RbMnI3 in P63/mmc by DFT (PBEsol) → largest local magnetic moment (spin contribution) 4.249 μ_B
NiTiBaAs2(100) slab in I-4m2, no. 119, d_slab = 8.0 Å by hybrid DFT (HSE06) → largest local magnetic moment (spin contribution) 0.825 μ_B
AlCr4GeC2(11-20) slab in P-6m2, no. 187, d_slab = 5.7 Å by DFT (r2SCAN) (remark: doubtful) → largest local magnetic moment (spin contribution) 2.510 μ_B
V2Co2MgO8 in C2/m, no. 12 by r²SCAN+rVV10 → largest local magnetic moment (spin contribution) 2.604 μ_B
Na10SrSn12 in I-43m, neutral Na-on-Sn antisite, 46-atom cell by hybrid DFT (HSE06) (remark: doubtful: the result may have an error that comes from the set-up or the analysis) → largest local magnetic moment (spin contribution) 0.101 μ_B
KCeSe4 in P4/nbm, (100) surface, 6.3 Å film by PBEsol+SOC → largest local magnetic moment (spin contribution) 0.747 μ_B, largest magnitude of the atomic orbital moment μL 0.563 μ_B
CuNa5O2Te in P4/mmm, no. 123, arsenic substituting for tellurium (As_Te), 1-in-4 replacement by DFT (r2SCAN) → largest local magnetic moment (spin contribution) 0.505 μ_B
hollandite-type manganese dioxide(110) slab, d_slab = 6.9 Å by DFT (PBEsol) (remark: not the ground state) → largest local magnetic moment (spin contribution) 2.561 μ_B